First-principles data

the transition state of the gas-phase reaction HfCl4 + Si(NH2)(OSiH3)3 → Hf(NH2)Cl3 + SiCl(OSiH3)3, singlet path; second reactant: a molecular model of an amino group on oxide; surface modeled: silicon oxynitride; ωB97X-D3(BJ) (remark: another of the model's groups binds in the highest saddle, which may lie too low); forming Si–Cl bond length: 2.23 Å; Mayer bond order (MBO) of the Si–Cl bond being formed: 0.77